Computed values

MgCdZn2S4 (P3m1), -3% uniaxial strain along [0001] | GLLB-SC | m_e* 0.21 m₀
cubic SrRuSe3 (Pm-3m, No. 221) | SevenNet-l3i5 (machine-learned potential) | polycrystalline longitudinal elastic wave velocity v_l 3.477 km s⁻¹ | transverse elastic wave velocity in the polycrystal 0.900 km s⁻¹ | Debye characteristic temperature from elastic data 103.8 K
monoclinic GaAl2P3 (Cc, No. 9), biaxial ε_∥ = +3.6%, (010) plane | GFN1-xTB (tight binding) | strain energy 23.81 meV atom⁻¹ | mean in-plane stress (negative in compression) 4.664 GPa
rhombohedral RuCo2Ni2Si10 (R3m, No. 160), -1.5% uniaxial deformation along [1-100] | DFT-PBEsol | electronic DOS in a window of about ±0.4 eV centered on the Fermi energy 0.264 states/eV per atom | strain energy 1.211 meV atom⁻¹ | axial stress under uniaxial loading (tensile positive) -2.248 GPa
tetragonal Fe6Co6PtNi (P4mm, No. 99) | DFT-PBE | formation enthalpy 0.0 eV atom⁻¹
FeCoPd (Pmm2), on the lattice of FeCoNi | DFT-PBE | electronic DOS in a window of about ±0.2 eV centered on the Fermi energy 0.792 states/eV per atom | spin polarization around the Fermi energy -43.33 % | max. atomic spin moment m_s 2.660 Bohr magnetons
orthorhombic TaRuIrCo (Pmmm, No. 47), +1.2% uniaxial deformation along [010] | DFT-PBE | electronic DOS in a window of about ±0.2 eV centered on the Fermi energy 0.868 states/eV per atom | mean Fermi speed 3.801 10⁵ m/s | strain energy 1.804 meV atom⁻¹ | axial stress under uniaxial loading (tensile positive) 3.346 GPa
monoclinic MnCoOS (Cm, No. 8), +2% uniaxial deformation along [010] | DFT-PBE | unit-cell edge length a 5.942 Å | b-axis lattice constant 3.359 Å | lattice parameter c 5.578 Å | crystal density 4.862 g/cc | average nearest-neighbor distance 2.006 Å | shortest center-to-vertex distance in the Mn coordination polyhedron 1.998 Å
trigonal GaSbI (P-3m1, No. 164) | PBE+D3(BJ) | theoretical VBM–CBM gap 0.0 eV
orthorhombic ZrTiSi2 (Pmm2, No. 25) | WC (remark: doubtful: it includes the strain energy of another functional's geometry) | formation enthalpy -0.6 eV atom⁻¹
monoclinic Al5NP3As (Cm, No. 8) | PET-OMat-S (machine-learned potential) | formation enthalpy -0.6 eV atom⁻¹
rhombohedral MgHgSe2 (R3m, No. 160) | PET-MAD-S 1.6 (machine-learned potential) (remark: without LO-TO splitting) | ω_max(Γ) 279 cm-1
TlPbI3 (Pm-3m) | DFT-r2SCAN | formation enthalpy -0.8 eV atom⁻¹
ilmenite-type MgSnO3 (R-3, No. 148), pressure: 2.5 GPa | DFT-PBEsol | average volume per atom 11 Å^3/atom
10H-ZnS (P63mc, No. 186) | DFT-PBEsol | unit-cell edge length a 3.790 Å | lattice parameter c 30.97 Å | crystal density 4.201 g/cc | average nearest-neighbor distance 2.321 Å | minimum distance from Zn to any other atom 2.320 Å; vs experiment: a = 3.824, c = 31.2 Å (wurtzite 10H); ZnS (phase not stated): density = 4.05 g/cm³
trigonal Ir2Pd2GeSi (P3m1, No. 156), biaxial ε_∥ = +0.5%, (10-10) plane | MACE-MPA-0 (machine-learned potential) | strain energy 0.366 meV atom⁻¹ | mean in-plane stress (negative in compression) 0.779 GPa
wurtzite GaN, biaxial ε_∥ = +1%, (0001) plane | DFT-r2SCAN | lowest Γ-point phonon frequency excluding acoustic modes (imaginary reported as negative) 143.6 cm-1
orthorhombic Pt3Cu4Al5 (Cmm2, No. 35) | EAM (force field) (remark: doubtful: it relaxed to a cell whose proportions differ from the given one's by over 8%; without LO-TO splitting) | ω_max(Γ) 332 cm-1
rhombohedral NiHgAl4 (R-3m, No. 166), biaxial ε_∥ = -1%, (0001) plane | DFT-PBEsol | average volume per atom 17 Å^3/atom
tetragonal HfZr3O8 (P-4m2, No. 115), +2.4% uniaxial deformation along [110] | AM05 | m_e* 0.79 m₀
GeGa2Te4, ultrathin sheet | LDA (VWN) | electronic DOS in a window of about ±0.2 eV centered on the Fermi energy 0.294 states/eV per atom
rhombohedral Al4C3 (R-3m), +2.4% uniaxial strain along [1-100], other dimensions held | DFT-PBE (remark: doubtful) | m_e* 0.33 m₀
tetragonal ScGaAl2N4 (P4mm, No. 99), -1% uniaxial deformation along [100] | PET-OMat-S (machine-learned potential) | strain energy 1.256 meV atom⁻¹ | axial stress under uniaxial loading (tensile positive) -4.137 GPa
orthorhombic In6P5As (C222, No. 21), -2.4% equibiaxial strain in (001), other strain components zero | HSE06@PBE | theoretical VBM–CBM gap 1.1 eV
tetragonal SrAlP (P4/nmm, No. 129) | DFT-PBEsol | average volume per atom 26 Å^3/atom
triclinic Sn2Ge5Si5 (P1, No. 1), sheared by +1.5% between the [010] and [001] axes | PW91 | strain energy 0.614 meV atom⁻¹ | shear stress σ_s 0.515 GPa
BiVTe3, ultrathin sheet | HSE03 | magnetic moment per atom 0.4 μB/atom
tetragonal CaZnSn2 (P4/mmm, No. 123) | optB88-vdW | theoretical VBM–CBM gap 0.0 eV
tetragonal LaB5P (P4mm, No. 99) | DFT-PBE | average volume per atom 12 Å^3/atom
YBCO (YBa2Cu3O7), -4.5% biaxial strain in the (010) plane | DFT-PBEsol | theoretical VBM–CBM gap 0.0 eV
ZnTaO3 (Pm-3m) | DFT-PBEsol | theoretical VBM–CBM gap 0.0 eV
beta-HGaO2 (Pmn21), -1% biaxial strain in the (001) plane | WC | theoretical VBM–CBM gap 3.5 eV; vs experiment: HGaO2 (α, orthorhombic, Pnma): optical gap = 5.27 eV (direct allowed, sol-gel film on quartz annealed at 300 C, UV-VIS absorption)